Computed values

formula, space group, case, theory, electronic DOS in a window of about ±0.4 eV centered on the Fermi energy [states/eV per atom]
TiCu2Al, Fm-3m, "Ru substituting for Ti, 1 in 8", OFR2, 0.512